DFT-HSE06 gives the NiTaSi (100) surface [Pnma, No. 62] (t<sub>film</sub> = 6.2 Å) a mean density of states in a window of roughly ±0.2 eV centred on E<sub>F</sub> of 0.702 states/eV per atom.
TM predicts that the Zn<sub>4</sub>Ca<sub>3</sub> (010) surface [Immm, No. 71] (t<sub>film</sub> = 4.4 Å) has a mean density of states in a window of roughly ±0.2 eV centred on E<sub>F</sub> of 0.702 states/eV per atom.